DFT results

Within GGA-PBE, rhombohedral Li2GeTeO6 (R3) (in the unit cell of Li2ZrTeO6) is found to have a softest optical mode frequency at q = 0 (negative if unstable) of 163.6 cm-1.
wurtzite InSb (P63mc) (+0.75% uniaxial strain along [1-100]) was studied in r²SCAN, where its softest optical mode frequency at q = 0 (negative if unstable) equals 32.09 cm-1.